Task: estimate the DFT-r2SCAN result for vacancy-mediated migration of silver in cubic ZrC [Fm-3m] (substitutional on the C site, paired with V_C).
Answer: magnetic moment of Ag in the lowest-energy state 0 Bohr magnetons, defect relaxation volume in the ground state 17.3 Å^3, nearest silver-zirconium separation in the lowest-energy state 2.59 angstrom and nearest silver-carbon separation in the lowest-energy state 3.32 angstrom